reaction Si2H6* → 2 SiH3* on Co/Si-terminated CoSi(100) precovered with 1.3 iPr-amd per nm², 1.56 nm² cell, iPr-amd: N,N'-diisopropylacetamidinate | rev-vdW-DF2 (remark: this method missed its lab check on clean surfaces' barriers; it may split as it lands; the barrier may be too high, as the path starts above the reactants' lowest state) | activation energy from the adsorbed reactant 1.17 eV
breaking of the silicon-silicon bond in SiF3-SiH2OH (a molecular model of silicon) by the F⁻ ion in water, explicit solvation by 3 further H2O, 1 mol dm⁻³ etchant, by an associative mechanism | PBE0-D3(BJ)/SMD//B3LYP-D4 (remark: this method missed its lab check) | ΔGRC relative to isolated reactants (T = 25 °C) 6.7 kJ mol⁻¹ | G_rel of the 1st TS (forming Si–F bond, 25 °C, zero at separated reactants) 11.0 kJ mol⁻¹ | free-energy difference at 25 °C (first intermediate, an adduct, minus separated reactants) -27.9 kJ mol⁻¹ | Gibbs energy of the second transition state relative to the separated reactants (Si-O forms, Si-Si breaks and H transfer, 25 °C) 63.0 kJ/mol | ΔG of the second intermediate vs. separated reactants (bond broken, new group bound to the center, 25 °C) 31.6 kJ mol⁻¹ | Gibbs energy ΔG of transition state 3 (involving 4 hydrogen transfers) at 25 °C referenced to the reactants at infinite separation 34.1 kJ mol⁻¹